DFT results

According to RPBE on r2SCAN geometries, Re_Nb at the unstable stacking fault along the 1/2[1-11] slip path on (110) in Nb [Im-3m, No. 229] (remark: not checked against measurements) has a segregation energy at the site closest to the fault plane (negative = bound) of 0.316 eV and a segregation energy at the lowest-energy site near the fault (negative = bound) of -0.004 eV.
At the r2SCAN level, Fe on W's site at the top of the slip by 1/2[1-11] on (110) in W [Im-3m] (remark: not checked against measurements) shows a segregation energy at the site closest to the fault plane (negative = bound) of -0.501 eV and a Δγ per 1% of sites (dilute random solution estimate) of -25.5 mJ/m².
According to HSE06 on r2SCAN geometries (VASP), Be_Ga at the ISF on the (111) plane in GaAs [F-43m, No. 216] (in the q = -1 charge state) (remark: not checked against measurements; uncertain by about 0.005 eV from the potential step across the fault) has a dopant segregation energy at the site closest to the fault plane, taken from the side of the polar fault with the lower dopant energy, negative values meaning segregation is favored of 0.038 eV and a dopant segregation energy at the most favorable site near the fault, taken from the side of the polar fault with the lower dopant energy, negative values meaning segregation is favored of 0.015 eV.
According to RPBE on r2SCAN geometries, the Al vacancy at the antiphase boundary on (110) in NiAl [Pm-3m] (with a shift of 1/2[1-11], after sliding sideways from the ideal structure) (remark: not checked against measurements) has a segregation energy at the site closest to the fault plane (negative = bound) of -0.195 eV.
According to r2SCAN (VASP), one Al atom replacing one C atom at the (3,1)-type single Shockley SF on (0001) in SiC [P63mc, No. 186] (4H polytype, Zhdanov notation read towards the Si face, charge state -1) (remark: not checked against measurements; uncertain by about 0.005 eV from the potential step across the fault) has an energy change on moving the guest from a bulk cubic site on its lower-energy side of the polar fault to the site nearest the fault plane (negative if bound) of -0.092 eV.
According to RPBE on r2SCAN geometries, As_Si at the (001) stacking fault in TiSi2 [Fddd, No. 70] (1/4[110] shift, indexed in the cell with c > a > b) (remark: not checked against measurements) has a segregation energy at the site closest to the fault plane (negative = bound) of -0.085 eV.
According to RPBE on r2SCAN geometries, Sb_Si at the (110) stacking fault in WSi2 [I4/mmm, No. 139] (R = 1/4[1-11]) (remark: not checked against measurements) has a segregation energy at the site closest to the fault plane (negative = bound) of 0.278 eV and a segregation energy at the lowest-energy site near the fault (negative = bound) of 0.030 eV.
According to r2SCAN, Fe on Ga's site at the inversion domain boundary of the type IDB* on (10-10) in GaN [P63mc] (charge 0) (remark: not checked against measurements) has a segregation energy at the site closest to the fault plane (negative = bound) of -0.072 eV.
According to PBEsol on r2SCAN geometries, vanadium on an aluminum site at an antiphase domain boundary lying on (110) in RhAl [Pm-3m, No. 221] (fault vector 1/2[1-11], slid laterally off the ideal configuration) (remark: not checked against measurements; the guest's magnetic state differs between sites) has a segregation energy at the site closest to the fault plane (negative = bound) of -0.616 eV.
According to RPBE on r2SCAN geometries, Pt on Ru's site at the I1 stacking fault on (0001) in Ru [P63/mmc] (remark: not checked against measurements; the reference site may not be converged) has a segregation energy at the site closest to the fault plane (negative = bound) of -0.239 eV.
According to HSE06 on r2SCAN geometries, Ga_Zn at the (10-10) IDB* inversion domain boundary in ZnO [P63mc, No. 186] (in the q = +1 charge state) (remark: not checked against measurements) has a segregation energy at the site closest to the fault plane (negative = bound) of 0.050 eV and a segregation energy at the lowest-energy site near the fault (negative = bound) of -0.087 eV.
According to r2SCAN, Zr_Cu at the ESF on the (111) plane in Cu [Fm-3m, No. 225] (remark: not checked against measurements) has a segregation energy at the site closest to the fault plane (negative = bound) of -0.060 eV.
At the PBEsol on r2SCAN geometries level, Ir_Au at the unstable stacking fault along the 1/6[11-2] slip path on (111) in Au [Fm-3m, No. 225] (remark: not checked against measurements) shows a segregation energy at the site closest to the fault plane (negative = bound) of 0.126 eV and a segregation energy at the lowest-energy site near the fault (negative = bound) of 0.010 eV.
According to r2SCAN, Ge_N at the ISF on the (111) plane in BN [F-43m, No. 216] (in the q = -1 charge state) (remark: not checked against measurements) has a dopant segregation energy at the site closest to the fault plane, taken from the side of the polar fault with the lower dopant energy, negative values meaning segregation is favored of -0.247 eV.
According to r2SCAN, Zr on Ir's site at the antiphase boundary on (110) in IrAl [Pm-3m] (with a shift of 1/2[1-11], after sliding sideways from the ideal structure) (remark: not checked against measurements) has a segregation energy at the site closest to the fault plane (negative = bound) of -1.661 eV.
According to RPBE on rescaled rev-vdW-DF2 geometries, one Ag atom filling a single Si vacancy 3.0 Å beneath the Co/Si-terminated (100) facet of CoSi (remark: the same calculation in rev-vdW-DF2 missed its lab check on pure metals) has a ΔE_seg (this site minus the equivalent site at 4.4 Å depth) of -0.04 eV.
According to HSE06 on r2SCAN geometries (VASP), B substituting for Si at the (111) coherent twin boundary in Si [Fd-3m, No. 227] (net charge 0, dopant plus its carrier, as at high doping levels) (remark: not checked against measurements; the cell has little or no gap) has a segregation energy at the site closest to the fault plane (negative = bound) of 0.010 eV and a segregation energy at the lowest-energy site near the fault (negative = bound) of -0.014 eV.
At the r2SCAN (VASP) level, Si substituting for Ge at the (111) coherent twin boundary in Ge [Fd-3m, No. 227] (in the q = 0 charge state) (remark: not checked against measurements) shows a segregation energy at the site closest to the fault plane (negative = bound) of 0.010 eV and a segregation energy at the lowest-energy site near the fault (negative = bound) of -0.006 eV.
According to HSE06 on r2SCAN geometries, Li substituting for Zn at the (111) coherent twin boundary in ZnSe [F-43m, No. 216] (rotation twin, q = -1) (remark: not checked against measurements) has a dopant segregation energy at the site closest to the fault plane, taken from the side of the polar fault with the lower dopant energy, negative values meaning segregation is favored of -0.001 eV.
At the RPBE on rescaled rev-vdW-DF2 geometries level, a single Sb-for-Zr substitution 4.3 Å under the terminating Si plane of ZrSi2(021) (axes c < a < b) (remark: the same calculation in rev-vdW-DF2 missed its lab check on pure metals; reference state: metastable, as a structure with a displaced host atom lies lower) shows a ΔE_seg (this site minus the equivalent site at 4.6 Å depth) of 0.20 eV.
According to HSE06 on r2SCAN geometries, gallium on an indium site at an antiphase domain boundary lying on (110) in InP [F-43m, No. 216] (after shear displacement parallel to the boundary plane, starting from the ideal structure, defect charge q = 0) (remark: not checked against measurements; the reference site may not be converged) has a segregation energy at the site closest to the fault plane (negative = bound) of -0.046 eV.
At the PBEsol on r2SCAN geometries level, interstitial He at the antiphase boundary on (110) in AlAs [F-43m] (after sliding sideways from the ideal structure, charge 0) (remark: not checked against measurements) shows a defect–fault interaction energy at the energetically preferred fault site, negative if attractive of -0.030 eV.
At the RPBE on rescaled rev-vdW-DF2 geometries level, As_Si in IrSi(011) (Si-terminated, top-plane site) (axes chosen so that b < a < c) (remark: the same calculation in rev-vdW-DF2 missed its lab check on pure metals; reference state: a whole plane shifted sideways, so it may depend on the slab's size) shows a ΔE_seg (this site minus the equivalent site at 4.5 Å depth) of -0.93 eV.
At the PBEsol on r2SCAN geometries level, Ni substituting for Os at the I2 intrinsic stacking fault on (0001) in Os [P63/mmc, No. 194] (remark: not checked against measurements; the reference site may not be converged) shows a segregation energy at the site closest to the fault plane (negative = bound) of -0.262 eV.
At the PBEsol on r2SCAN geometries level, Zr on Al's site at the top of the slip by 1/6[11-2] on (111) in Al [Fm-3m] (remark: not checked against measurements) shows a segregation energy at the site closest to the fault plane (negative = bound) of -0.159 eV.
At the rev-vdW-DF2 level, O in place of one Si atom 0.3 Å below the Ni/Si-terminated NiSi(111) surface (axes b < a < c, O relaxes off the site) (remark: this method missed its lab check on pure metals; reference state: a whole plane shifted sideways, so it may depend on the slab's size) shows a ΔE_seg (this site minus the equivalent site at 4.9 Å depth) of -2.62 eV.
According to RPBE on r2SCAN geometries, Pt on Ti's site at the coherent twin boundary through the cations on (111) in TiN [Fm-3m] (remark: not checked against measurements; the reference site may not be converged; a lower structure may be missing) has a segregation energy at the site closest to the fault plane (negative = bound) of -0.848 eV.
At the r2SCAN+rVV10 on rescaled rev-vdW-DF2 geometries level, As in place of one Nb atom 1.2 Å below the Si-terminated NbSi2(10-12) surface (As relaxes off the site) (remark: the same calculation in rev-vdW-DF2 missed its lab check on pure metals; metastable, as a structure with a displaced host atom lies lower; reference state: metastable, as a structure with a displaced host atom lies lower) shows a ΔE_seg (this site minus the equivalent site at 4.1 Å depth) of -2.02 eV.
At the PBEsol on rescaled r2SCAN geometries (VASP) level, Al_Ga at the ISF on the (111) plane in GaP [F-43m, No. 216] (in the q = 0 charge state) (remark: not checked against measurements) shows a segregation energy at the site closest to the fault plane (negative = bound) of -0.010 eV.
According to PBEsol on r2SCAN geometries, interstitial Na atom at an intrinsic stacking fault (ISF) on (111) in GaSb [F-43m, No. 216] (in the q = +1 charge state) (remark: not checked against measurements) has a minimum segregation energy over sites in the planar fault, for the side of the polar fault on which the defect has the lower energy, negative if bound to the fault of -0.243 eV.
According to r2SCAN, Rh substituting for Ir at the (111) coherent twin boundary in Ir [Fm-3m, No. 225] (remark: not checked against measurements) has a segregation energy at the site closest to the fault plane (negative = bound) of -0.037 eV.
According to RPBE on r2SCAN geometries, B on Si's site at the stacking fault on (110) in MoSi2 [I4/mmm] (with a shift of 1/4[1-11]) (remark: not checked against measurements) has a segregation energy at the site closest to the fault plane (negative = bound) of -0.220 eV.